Computed values

P-3m1 SrZn2P2(10-11)/P4mm BaTiO3(100) by r2SCAN+rVV10 with HSE06 band edges => valence band lineup (SrZn2P2 measured from BaTiO3) 3.09 eV, conduction band lineup (SrZn2P2 measured from BaTiO3) 1.26 eV
P21/m ZrS3(001)/R-3m RbHoS2(10-14) by r2SCAN+rVV10 with HSE06 band edges (remark: 4f levels left out) => valence band lineup (ZrS3 measured from RbHoS2) -1.12 eV, conduction band lineup (ZrS3 measured from RbHoS2) -2.31 eV
P-43m Cu3VSe4(110)/Fd-3m Si(100), coincidence cell 3 by r2SCAN+rVV10 with HSE06 band edges => valence band lineup (Cu3VSe4 measured from Si) -0.542 eV, conduction band lineup (Cu3VSe4 measured from Si) 0.0394 eV
P21/c SrNb2O6(010)/Fd-3m Ge(110) by r2SCAN+rVV10 with HSE06 band edges => valence band lineup (SrNb2O6 measured from Ge) -4.37 eV, conduction band lineup (SrNb2O6 measured from Ge) -0.535 eV
F-43m GaN(111)A/R3m MoS2(0001) by r2SCAN+rVV10 with HSE06 band edges => valence band lineup (GaN measured from MoS2) -2.02 eV, conduction band lineup (GaN measured from MoS2) -0.430 eV
P-3m1 HfS2(0001)/P-3m1 CaMg2Bi2(0001) by r2SCAN+rVV10 with HSE06 band edges => valence band lineup (HfS2 measured from CaMg2Bi2) -2.05 eV, conduction band lineup (HfS2 measured from CaMg2Bi2) -0.775 eV
P4/nmm BaHfN2(001)/P-4m2 InGaAs2(001) [zincblende (100)] by r2SCAN+rVV10 with HSE06 band edges => valence band lineup (BaHfN2 measured from InGaAs2) -0.767 eV, conduction band lineup (BaHfN2 measured from InGaAs2) 0.817 eV
P-3m1 Ac2O3(0001)/F-43m InP(111)A, coincidence cell 2 by r2SCAN+rVV10 with HSE06 band edges => valence band lineup (Ac2O3 measured from InP) -2.01 eV, conduction band lineup (Ac2O3 measured from InP) 1.49 eV
Pa-3 MgSe2(100)/Fd-3m Si(110), coincidence cell 2 by r2SCAN+rVV10 with HSE06 band edges => valence band lineup (MgSe2 measured from Si) -0.801 eV, conduction band lineup (MgSe2 measured from Si) 0.748 eV
Pnma CaMnO3(010)/I4/mmm Ba4As2O(001) by r2SCAN+rVV10 with HSE06 band edges => valence band lineup (CaMnO3 measured from Ba4As2O) -2.35 eV, conduction band lineup (CaMnO3 measured from Ba4As2O) -1.58 eV
I4/mmm Ca2ZnN2(001) on Pm-3m SrTiO3(100) by r2SCAN+rVV10 with HSE06 band edges => valence band lineup (Ca2ZnN2 measured from SrTiO3) 1.94 eV, conduction band lineup (Ca2ZnN2 measured from SrTiO3) 0.206 eV
P63/mmc WSe2(0001) on R-3m BaSiF6(11-20) by r2SCAN+rVV10 with HSE06 band edges => valence band lineup (WSe2 measured from BaSiF6) 5.37 eV, conduction band lineup (WSe2 measured from BaSiF6) -3.53 eV
Fm-3m RbCl(100) on P63/mmc MoTe2(0001) by r2SCAN+rVV10 with HSE06 band edges => valence band lineup (RbCl measured from MoTe2) -2.15 eV, conduction band lineup (RbCl measured from MoTe2) 2.94 eV
F-43m GaSb(110)/R-3m TlBiS2(10-14) by r2SCAN+rVV10 with HSE06 band edges => valence band lineup (GaSb measured from TlBiS2) 0.758 eV, conduction band lineup (GaSb measured from TlBiS2) 0.976 eV
P-4m2 CdZnTe2(100) [zincblende (110)]/F-43m GaP(110) by r2SCAN+rVV10 with HSE06 band edges => valence band lineup (CdZnTe2 measured from GaP) 0.145 eV, conduction band lineup (CdZnTe2 measured from GaP) -0.538 eV
P-4m2 HgCdTe2(001) [zincblende (100)]/F-43m BAs(100) by r2SCAN+rVV10 with HSE06 band edges => valence band lineup (HgCdTe2 measured from BAs) -0.420 eV, conduction band lineup (HgCdTe2 measured from BAs) -1.74 eV
Cmc21 Bi2GeO5(100) on Fd-3m Si(100) by r2SCAN+rVV10 with HSE06 band edges => valence band lineup (Bi2GeO5 measured from Si) -1.77 eV, conduction band lineup (Bi2GeO5 measured from Si) 0.647 eV
I4/mmm KrF2(112) on R-3m KNdS2(10-14), fit 2 by r2SCAN+rVV10 with HSE06 band edges (remark: 4f levels left out) => valence band lineup (KrF2 measured from KNdS2) -1.09 eV, conduction band lineup (KrF2 measured from KNdS2) 0.480 eV
I-42d CuGaS2(110)/P42/nmc ZrO2(100) by r2SCAN+rVV10 with HSE06 band edges => valence band lineup (CuGaS2 measured from ZrO2) 3.38 eV, conduction band lineup (CuGaS2 measured from ZrO2) -0.131 eV
P4/nmm SmSF(001)/P4/nmm WO3(001) by r2SCAN+rVV10 with HSE06 band edges (remark: 4f levels left out) => valence band lineup (SmSF measured from WO3) 2.06 eV, conduction band lineup (SmSF measured from WO3) 2.43 eV
Immm Sr2PdO3(101)/P63/mmc MoSe2(0001) by r2SCAN+rVV10 with HSE06 band edges => valence band lineup (Sr2PdO3 measured from MoSe2) 0.158 eV, conduction band lineup (Sr2PdO3 measured from MoSe2) 0.787 eV
P42/mnm ZnF2(110)/I41/amd ScVO4(100) by r2SCAN+rVV10 with HSE06 band edges => valence band lineup (ZnF2 measured from ScVO4) -1.07 eV, conduction band lineup (ZnF2 measured from ScVO4) 0.941 eV
P-3m1 Ag2BaS2(0001) on Pm-3m SrTiO3(110) by r2SCAN+rVV10 with HSE06 band edges => valence band lineup (Ag2BaS2 measured from SrTiO3) 1.71 eV, conduction band lineup (Ag2BaS2 measured from SrTiO3) 0.365 eV
Fd-3m La2Hf2O7(110)/Fm-3m Cs2ZrCl6(110) by r2SCAN+rVV10 with HSE06 band edges => valence band lineup (La2Hf2O7 measured from Cs2ZrCl6) 1.38 eV, conduction band lineup (La2Hf2O7 measured from Cs2ZrCl6) 2.36 eV